An O atom (bonded to 1 In and 2 Ga; 3.75 Å from the defect) at an O vacancy (charge 0; the missing O was bonded to 1 In and 2 Ga; nearest metals In at 1.6 Å, Ga at 1.7 Å, Ga at 2.9 Å, In at 3.1 Å and Zn at 3.4 Å) in a-In–Ga–Zn–O with cation ratio In:Ga:Zn = 1:2:1 was studied in DFT (r2SCAN) (remark: such values missed their lab check; a learned potential made the glass; includes a lasting rearrangement of the glass), where its C_Q (e²qQ/h) of ¹⁷O equals 6.05 MHz and its quadrupolar asymmetry parameter ηQ equals 0.24.
the gas-phase reaction Ga(CH2Ph)Cl2 → GaCl2 + CH2Ph was studied in ωB97M-V//PBE0-D3(BJ) (remark: not checked against measurements), where its bond strength as the dissociation enthalpy at T = 298 K equals 257.4 kJ mol⁻¹, its Gibbs free energy change of the reaction at 298 K and 1 bar equals 205 kJ mol⁻¹, its Gibbs free energy change of the reaction at 500 K and 1 bar equals 167 kJ mol⁻¹ and its Gibbs free energy change of the reaction at 700 K and 1 bar equals 128 kJ mol⁻¹.
Within PBEsol + Boltzmann transport with a constant relaxation time, Nb3Si2 (No. 127) (after r2SCAN structural relaxation) (remark: the same calculation in r2SCAN missed its lab check on Hall coefficients for a constant mean free path) is found to have an ordinary Hall coefficient R0 at 295 K in a weak field parallel to a (negative for electron-like carriers) of -4.13 ×10⁻¹⁰ m³/C, a low-field ordinary Hall coefficient RH at 295 K for B ∥ c of -5.22 ×10⁻¹⁰ m³/C and an ordinary ⟨RH⟩ (295 K, B → 0, orientation average) of -4.49 ×10⁻¹⁰ m³/C.
the reaction Rh(EtCp)(chd)(g) + 26 H2O(g) → Rh(s) + 13 CO2(g) + 69/2 H2(g) (chd: 1,3-cyclohexadiene) was studied in ωB97M-V with measured sublimation enthalpies (remark: this method missed its lab check), where its change in enthalpy on reaction, ΔH, at 298 K equals 10.65 eV.
Within transition-state theory on r2SCAN+rVV10, the reaction B-O + NH3 → B-NH2 + H-O of one molecule with one B-O bond in Si30B8O72 model of borosilicate glass with four B for every 15 Si (B–O scission at a site chosen as representative, 1.36 Å bond, target B bound to 3 O, leaving-group O shared by 1 B and 1 Si with a bridging angle of 125°) (remark: not checked against measurements; the glass is a bond-switching model; no tunnelling or back reaction) is found to have a common logarithm of the preexponential factor A in s⁻¹ (T = 25 °C, zero-point contribution included) of 15.5, a decadic logarithm of the rate coefficient in s⁻¹ for a molecule in the site neighbouring the bond at 400 °C of 1.5, a common logarithm of the rate per bond in s⁻¹ at sorption equilibrium with 1 bar of gas at 400 °C of -1.0, a common logarithm of the preexponential factor A in s⁻¹ (T = 400 °C, zero-point contribution included) of 14.1, a decadic logarithm of the rate coefficient in s⁻¹ for a molecule in the site neighbouring the bond at 900 °C of 6.5 and a common logarithm of the rate per bond in s⁻¹ at sorption equilibrium with 1 bar of gas at 900 °C of 1.7.
gaseous InCl3(NH3) (name: amminetrichloroindium) was studied in binary-encounter-Bethe (BEB) theory on Hartree-Fock orbitals with an ωB97M-V threshold (remark: not checked against measurements), where its total electron-impact ionization cross section at 100 eV equals 15.4 Å², its total electron-impact ionization cross section at 200 eV equals 12.3 Å², its total electron-impact ionization cross section at 500 eV equals 7.31 Å² and its total electron-impact ionization cross section at 1000 eV equals 4.46 Å².
A Si atom (bonded to 1 O at 1.66 Å and 3 C at 1.78 to 1.94 Å; 1.8 Å from the defect's centre; 0.1 Å into the 4H-SiC from the interface) at a C dangling bond (backed by three Si) (charge -1; 0.2 Å into the 4H-SiC from the interface) in a stack of SiO2 on 4H-SiC(1-100) was studied in r2SCAN ΔSCF on HSE06 geometries (remark: atoms' shifts narrowly missed their lab check; one small model of the interface; the frozen core made Si's shifts 12% too large in test molecules), where its ΔEB(Si 2p) relative to the mean EB inside the 4H-SiC without the defect equals -0.36 eV.
Ru(C2H5)(ads) → Ru(C2H4)(ads) + H(ads) on the Ru(10-11) surface was studied in harmonic transition-state theory on optB88-vdW//rev-vdW-DF2 (remark: the same calculation in rev-vdW-DF2 missed its lab check on barriers; the barrier may be too low, as DFT didn't follow the whole path), where its log10 of the rate constant of the forward reaction in s⁻¹ at 200 °C equals 9.3, its log10 of the rate constant of the forward reaction in s⁻¹ at 300 °C equals 9.9, its log10 of the rate constant of the forward reaction in s⁻¹ at 400 °C equals 10.2 and its 300 °C reverse rate constant per site at unit coverages, log10(k/s⁻¹) equals 7.5.
A pair made of oxygen replacing carbon and arsenic replacing silicon in 4H-carborundum (No. 186) (4H polytype, charge +2, spin 1/2, on the hexagonal site of C and the quasi-cubic site of Si, about Cs symmetry, nucleus: Si with 4 C at 1.87 to 1.89 Å, 2.98 Å from the atom with the most spin) was studied in DD-PBE0 on HSE06 geometries (remark: the isotropic part lacks core polarization), where its ²⁹Si Fermi contact term equals -20.7 MHz and its anisotropic part b of the silicon-29 hyperfine interaction (where A∥ = a + 2b) equals -3.21 MHz.
Within PBEsol on rescaled r2SCAN geometries, a freestanding [110]-oriented nanowire, 2.66 nm in diameter, of Al (aluminium) (No. 225) (99 atoms in one repeat length) is found to have a g(EF), electronic density of states per atom at the Fermi level of 0.416 states/(eV atom).
Within DD-r2SCAN, interstitial Ag in beta-Si3N4 (P63/m) (net spin 1 μB at charge -2 and 0 μB at charge -3) (remark: one charge is never the lowest (negative U); such values missed their lab check) is found to have a Franck–Condon energy EFC in final charge state -2, from the ground-state geometry of initial charge state -3 of 0.82 eV, a HR factor, q = -2, starting at the q = -3 geometry of 12, an accepting-mode phonon energy ħΩ for charge state -2, along the -2/-3 configuration coordinate of 59 meV, a Franck–Condon energy EFC in final charge state -3, from the ground-state geometry of initial charge state -2 of 0.85 eV, a HR factor, q = -3, starting at the q = -2 geometry of 12 and an accepting-mode phonon energy ħΩ for charge state -3, along the -2/-3 configuration coordinate of 64 meV.
Within r2SCAN+rVV10, tetragonal (P42/nmc) Hf0.5Zr0.5O2 doped with 18.8 at.% Ce (cation basis) (no applied stress, one SQS realization with cell contents Hf13Zr13Ce6O64) (remark: not checked against measurements; the tetragonal cell is distorted, and is tetragonal only on average) is found to have an average high-frequency dielectric constant ε∞ of 5.35.
Within r2SCAN+rVV10, the reaction Si-N + HF → Si-F + H-N of one molecule with one Si-N bond in Si28B24N54C8H10 model of amorphous SiBCN with 8 at.% hydrogen (for the bond with the lowest-energy transition state found) (remark: barely checked against measurements; the glass is a bond-switching model; this glass's gap and easiest reactions may be those of defects; probably about 0.2 eV too low, to judge by coupled cluster on molecules; the molecule may have easier ways to react; the attacked bond doesn't fully break) is found to have an Ea (from the molecule's lowest state next to the bond) of 0.17 eV.
An Al atom (bonded to 4 O at 1.77 to 1.85 Å; 3.6 Å into the amorphous Al2O3 from the electrode's outer plane) in a stack of Al2O3 (amorphous) between the (110) faces of two tungsten electrodes was studied in LAK ΔSCF on r2SCAN geometries (remark: atoms' shifts narrowly missed their lab check; one small model of the interface; the stack has a lower, rebuilt form; the oxide's binding energies are probably too high), where its Fermi-level-referenced Al 2p binding energy (calibrated with one measured line) equals 75.72 eV.
SiH(SiH3)2-H + F⁻ (aqueous Si-H cleavage, Si cluster model) (associative pathway, 4 additional explicit waters, etchant concentration 1 mol/L) was studied in LC-ωPBE-D3(BJ)/SMD//B3LYP-D4 (remark: this method missed its lab check), where its relative Gibbs energy of the pre-reactive complex (25 °C, separated reactants as zero) equals 29.1 kJ mol⁻¹, its Gibbs free energy change at 25 °C from the separated reactants to transition state 1 (Si-F bond-forming step) equals 72.7 kJ mol⁻¹, its ΔG(separated reactants → intermediate adduct) at 25 °C equals 60.5 kJ mol⁻¹, its relative Gibbs energy of TS2 (Si-H cleavage and H transfer, 25 °C, separated reactants = 0) equals 115.6 kJ mol⁻¹ and its Gibbs free energy change from the separated reactants to the product complex at 25 °C equals 3.0 kJ mol⁻¹.
gaseous TaCl5(OH2) (name: aquapentachlorotantalum) was studied in binary-encounter-Bethe (BEB) theory on Hartree-Fock orbitals with an ωB97M-V threshold (remark: not checked against measurements; Hartree-Fock's electronic state may differ from DFT's), where its total electron-impact ionization cross section at 100 eV equals 20.0 Å², its total electron-impact ionization cross section at 200 eV equals 15.8 Å², its total electron-impact ionization cross section at 500 eV equals 9.25 Å² and its total electron-impact ionization cross section at 1000 eV equals 5.59 Å².
Ta2B (ditantalum boride) (No. 140) (after r2SCAN structural relaxation) was studied in DFT (r2SCAN) (remark: the lattice has imaginary phonons at 295 K in one or more functionals), where its average Fermi velocity equals 5.33 ×10⁵ m/s.
an isolated C⁰–Kr⁰ atom pair (CM-frame energies, classical scattering off the repulsive wall of the lowest electronic state found) was studied in scalar-relativistic CCSD(T) (remark: not checked against measurements), where its MTCS at 100 eV equals 2.58 Å², its MTCS at 300 eV equals 1.43 Å², its MTCS at 1000 eV equals 0.632 Å² and its MTCS at 3000 eV equals 0.267 Å².
Within DFT (r2SCAN), the 28 In atoms in a-In–Ga–Zn–O with cation ratio In:Ga:Zn = 2:1:2 (pristine, quenched model 3) (remark: not checked against measurements; a learned potential made the glass) is found to have a σ of the initial-state In 1s CLS over atoms of 0.25 eV, a lowest In 1s binding energy relative to the mean over In atoms (initial state) of -0.55 eV and a max. initial-state In 1s BE shift (vs. the mean of these In atoms) of 0.42 eV.
SrSnP (P4/nmm) (r2SCAN structure) was studied in LAK (remark: without dispersion, so weakly bound layers or chains may lie too far apart), where its average Fermi velocity equals 9.27 ×10⁵ m/s.
The etch step (*O)3Si(OH) + HCl(g) → (*O)3SiCl + H2O(g) (HCl replacing OH) on amorphous SiO2 with 4.1 OH per nm² (at a site where one Si atom starts bonded to O at 1.60, O at 1.63, O at 1.64, O at 1.64 Å, 1.45 nm² cell) was studied in transition-state theory on ωB97M-V//r2SCAN+rVV10 (remark: r2SCAN+rVV10 missed its lab check on barriers; one patch of a glass that a learned potential made; one site of one small amorphous model; the surface is metastable, as it has a lower form), where its log10 of the rate per empty site in s⁻¹ for gas-phase reactant at 1 Torr crossing the barrier at 25 °C equals -13.3, its log10 of the rate per empty site in s⁻¹ for gas-phase reactant at 1 Torr crossing the barrier at 250 °C equals -6.6, its log10 of the rate per empty site in s⁻¹ for gas-phase reactant at 1 Torr crossing the barrier at 600 °C equals -3.1, its log10 of the kinetic constant in s⁻¹ for the adsorbed molecule passing over the barrier at 25 °C equals -8.3, its log10 of the kinetic constant in s⁻¹ for the adsorbed molecule passing over the barrier at 250 °C equals 0.4 and its log10 of the kinetic constant in s⁻¹ for the adsorbed molecule passing over the barrier at 600 °C equals 5.0.
Zr_Ga at the (110) APB in GaAs (gallium monoarsenide) (No. 216) (after shear displacement parallel to the boundary plane, starting from the ideal structure, defect charge q = +1) was studied in PBEsol on rescaled r2SCAN geometries (VASP) (remark: not checked against measurements), where its ΔE_seg (site adjacent to the fault plane, nearest position, negative = segregation favored) equals 0.317 eV and its E_seg at the most stable site near the fault, negative for binding equals -0.067 eV.
the splitting of surface-bound Si2H6 into 2 surface-bound SiH3 fragments on molybdenum(110) with a pre-existing oxygen coverage of 10.7 atoms per nm² (surface cell area 1.12 nm²) was studied in harmonic transition-state theory on optB88-vdW//rev-vdW-DF2 (remark: the same calculation in rev-vdW-DF2 missed its lab check on clean surfaces' barriers; the layer rearranges into a higher form than its reference, and a lower one may exist; an adsorbed state may be short-lived; the layer has a lower arrangement that the search missed), where its 300 °C reverse rate constant per site at unit coverages, log10(k/s⁻¹) equals -4.1.
Within RPBE//r2SCAN+rVV10, the reaction Cl* + H* → HCl(g) (recombinative desorption) at the two atoms of the upper terrace's last dimer (Si-Cl and Si-H) on otherwise hydrogen-covered silicon (001)-(2×1) surface with SB steps in the rebonded configuration (4.73 nm² surface cell) (remark: r2SCAN+rVV10 missed its lab check on barriers; a bare dimer is flat rather than buckled in some state) is found to have an activation energy of 2.43 eV, a reverse reaction barrier relative to the adsorbed product state of 0.01 eV and a ΔE‡_overall, largest rise from any state to a subsequent one, desorption step included of 2.50 eV.